Simulation summary

According to HISS, N_O in amorphous In-Ga-Zn-O (In:Ga:Zn = 2:3:1) (average over sites) (remark: a learned potential made the glass; not checked against measurements, and a related check on crystals missed; a single hole may be bound too weakly) has an effective correlation energy U of -0.03 eV.
According to a mean-field microkinetic model on r2SCAN+rVV10//rev-vdW-DF2 (worse than guessing on published processes), the thermal ALD cycle Co(CH₂CHCH₂)(CO)₃ → purge → SiH₄ → purge → H₂ → purge for CoSi on the Co/Si-terminated (100) surface of CoSi (doses: 10 Pa for 2 s then 100 Pa for 10 s then 100 Pa for 10 s, with 5 s purges) (remark: this model missed its lab check; growth from the precursor alone may be false; the model has no sink for the precursor's carbon, so any that stays limits growth; the slab's lower magnetic state isn't used; self-limited growth, off the film's composition, with solid SiO2 favoured) has a net Co growth per cycle (200 °C) of 6.9 atoms/nm² and a net Si growth per cycle (200 °C) of 14 atoms/nm².
According to ωB97M-V/SMD//B3LYP-D4, the breaking of the Si-N bond by NH₂O⁻(aq) in SiN_x modeled as the cluster Si(NH₂)₂F-NHSiH₃ (1 M etchant, 3 more waters treated explicitly, associative channel) (remark: this method missed its lab check; probably overstates the barrier, as another protonated group would leave first; ωB97M-V's Si-N barriers are far below those from measured etch rates) has a Gibbs energy barrier at 25 °C (largest rise from the reactants or any minimum reached first, even off the path) of 58.5 kJ/mol and a log10 of the Eyring rate per bond in s⁻¹ (25 °C, 1 mol/L of etchant) of 2.5.
At the r2SCAN ΔSCF on HSE06 geometries level, the mean line of the regular In atoms inside the bixbyite In2O3 in a stack of amorphous Al₂O₃ film on bixbyite-phase In₂O₃(001) (remark: one small model of the interface) shows a difference of the In 3d binding energy from that of gaseous InCl3 (the solid's counted from the valence band maximum of bixbyite In2O3, and the gas's from the vacuum level) of -11.04 eV.
At the r2SCAN + T-matrix and Boltzmann transport level, a H atom occupying a N lattice site in wurtzite aluminium nitride (P6₃mc, no. 186) (q = 0, H displaced into an interstitial–vacancy-like geometry, n_def = 1 × 10²⁰ cm⁻³) (remark: this method missed its lab check) shows a mean phonon-defect scattering rate from the force-constant change alone (2 THz) of 1.8 ns⁻¹, a mean phonon-defect scattering rate from the force-constant change alone (3 THz) of 15 ns⁻¹, a mean phonon-defect scattering rate from the force-constant change alone (4 THz) of 110 ns⁻¹, a mean phonon-defect scattering rate from the force-constant change alone (6 THz) of 150 ns⁻¹, a mean phonon-defect scattering rate from the force-constant change alone (8 THz) of 100 ns⁻¹ and a mean phonon-defect scattering rate from the force-constant change alone (12 THz) of 110 ns⁻¹.
According to r2SCAN with a full core hole, an O atom (neighbours Ga at 1.82 Å (which has 4 O), In at 2.08 Å (5 O), In at 2.13 Å (5 O)) in indium gallium oxide (amorphous, 3 In per 1 Ga) (quenched structure 3, no defects, broadening of 1 eV, energy axis shifted so the ZnO peak matches experiment) (remark: not checked against measurements; a learned potential made the glass) has a peak cross-section of the O K-edge absorption (1st of 2 peaks) of 0.91 Mb and a peak cross-section of the O K-edge absorption (2nd of 2 peaks) of 0.77 Mb.
At the CCSD(T)//ωB97X-D3(BJ) level, the gas-phase dissociative electron attachment e⁻ + MoO2Me → Mo(O)Me⁻ + O (remark: not checked against measurements; some of this molecule's thresholds have a large triples correction; a ground state's spin is unsure) shows a thermochemical threshold energy at 0 K of 5.49 eV.
At the RPBE + dilute-defect thermodynamics level, interstitial Rh in Rh2Si (Pnma) (Rh-Rh dumbbell on Rh's site, oriented about ⟨010⟩) (remark: not checked against measurements) shows an effective (Arrhenius) formation energy at 300 °C (stoichiometric crystal) of 3.86 eV, an effective (Arrhenius) formation energy at 300 °C (0.2 at.% excess Rh) of 3.41 eV and an effective (Arrhenius) formation energy at 300 °C (0.2 at.% excess Si) of 4.71 eV.
According to r2SCAN + a Boltzmann size-effect model, γ-TiCu (Fuchs–Sondheimer p = 0, no grain-boundary scattering, averaged over orientations) (remark: not checked against measurements; its bulk resistivity comes from a calculation that missed its lab check) has a thin-film resistivity at 295 K (5 nm thick) of 31.0 μΩ cm, a thin-film resistivity at 295 K (10 nm thick) of 25.1 μΩ cm, a thin-film resistivity at 295 K (20 nm thick) of 22.2 μΩ cm and a thin-film resistivity at 295 K (50 nm thick) of 20.5 μΩ cm.
At the TASK level, near-interface N_O with added F in a-SiO₂/a-InGaZnO₄ (model 2) (6.4 Å into the a-InGaZnO₄ from interface 1) (remark: one site in one model; the glass itself may hold the carrier; includes a wider rearrangement of the stack; an unsure charge correction; its depth differs with its charge; the same calculation in HSE06 missed its lab check) shows a transition level above valence band of amorphous InGaZnO4 (+3/-2) of 0.68 eV.
At the scalar-relativistic LDA level, an isolated neutral Te–Tl atom pair (lowest-lying state found, measured from the free-atom dissociation limit) (remark: not checked against measurements; lacks spin-orbit coupling, which matters here) shows an interaction energy (2 Å apart) of 1.493 eV, an interaction energy (2.2 Å apart) of -1.653 eV and an interaction energy (2.4 Å apart) of -2.868 eV.
According to r2SCAN+rVV10, a Cl atom (in Cl3Hf; bonded to Hf; accepting an H bond from O; one of 3 alike) of the adsorbed product of the step O-H* + HfCl4 → O-HfCl3* + HCl on GaN(0001) with H₂O adsorbed on a quarter of the first-layer Ga atoms and OH on all the others (adsorption density 0.95 nm⁻²) (remark: the slab has an unscreened polarization field; the surface is metastable, as it has a lower form; the product may have lower forms) has a bond length Cl-Hf of 2.42 Å, a hydrogen-bond length from H to its acceptor (accepted from O) of 2.09 Å and a height above the adsorbate-free surface's top heavy atom of 2.5 Å.
At the HSE06 on r2SCAN+rVV10 geometries level, a vacuum-separated HfO₂ (100) slab containing 6 cation planes and constructed from the antipolar orthorhombic structure (space group Pbca) (Miller indices referred to a 10.0 × 5.2 × 5.0 Å cell, 2 HCl adsorbed per 26 Å² surface cell on each side) (remark: not checked against measurements; sensitive to the arrangement of H) shows a magnitude of the difference between its faces' vacuum levels of 0.00 eV and a change in ionisation energy from the bare film (from the bulk band edge, mean of both faces) of 0.94 eV.
According to r²SCAN, cleavage along a (111) plane doped with S at Al sites in aluminium (Al) (Fm3̄m, no. 225) (S coverage 3.63 atoms nm⁻² or 1 per 4 primitive 1×1 cells, no net cell charge, cleavage through a 2.30 Å interlayer gap) has a traction (at a rigid opening of 0.25 Å) of 6.93 GPa, a traction (at a rigid opening of 0.45 Å) of 8.46 GPa, a traction (at a rigid opening of 0.49 Å) of 8.49 GPa, a traction (at a rigid opening of 0.65 Å) of 8.11 GPa, a traction (at a rigid opening of 0.9 Å) of 6.90 GPa and a traction (at a rigid opening of 1.4 Å) of 4.26 GPa.
At the RPBE//r2SCAN+rVV10 level, the reaction H* + H* → H2(g) (recombinative desorption) at two neighbouring rebonded atoms at a step's foot (Ge-H and Ge-H) on Si(001)-(2×1):Cl surface with SB steps of the rebonded type, bare only at the reaction site (4.73 nm² supercell) (remark: not checked against measurements; a state with two lone dangling bonds may have a lower, spin-polarized form) shows a reaction energy (to the separated products) of 1.36 eV, a reaction energy (to the adsorbed products, before desorption) of 1.38 eV and a desorption energy of the gaseous product of -0.02 eV.
According to rev-vdW-DF2, SiH₃ transfer from adsorbed cyclo[CH(SiH₃)CHCHCHCH] to the Si-terminated IrSi(011) surface (indexed with b < a < c) to leave adsorbed Cp (remark: not checked against measurements) has a reaction energy (each species adsorbed separately) of -0.83 eV.